Calculated properties

r²SCAN gives MgPd4Bi (C2/m) an average volume per atom of 17 Å³ per atom.
r²SCAN predicts that cubic Mn3Al (#225) has an average volume per atom of 15 Å³ per atom.
r²SCAN predicts that tetragonal Sr4ZrTi3O12 (#123) has an average volume per atom of 13 Å³ per atom.
r²SCAN gives orthorhombic MgRhZn (#38) an average volume per atom of 15 Å³ per atom.